r2SCAN+rVV10 run on KGdGeS4 (P21), at 300 K finished: third-order force as a percentage of the second-order force for classical thermal displacements = 19, percent of heat-carrying phonon scattering due to four-phonon processes = 11, off-diagonal contribution to lattice thermal conductivity in percent = 12
r2SCAN+rVV10 run on MoW3Se4S4 (P-6m2, #187), at a temperature of 600 K finished: third-order force as a percentage of the second-order force for classical thermal displacements = 17, percent of heat-carrying phonon scattering due to four-phonon processes = 7, off-diagonal contribution to lattice thermal conductivity in percent = 0.00
r2SCAN+rVV10 run on ordered Cd0.5Zn0.5Te (R3m, #160), at a temperature of 300 K finished: third-order force as a percentage of the second-order force for classical thermal displacements = 23, percent of heat-carrying phonon scattering due to four-phonon processes = 25, off-diagonal contribution to lattice thermal conductivity in percent = 1
r2SCAN run on double perovskite TaScSr2O6 (P2_1/c, #14), at a temperature of 300 K finished: third-order force as a percentage of the second-order force for classical thermal displacements = 14, percent of heat-carrying phonon scattering due to four-phonon processes = 12, off-diagonal contribution to lattice thermal conductivity in percent = 17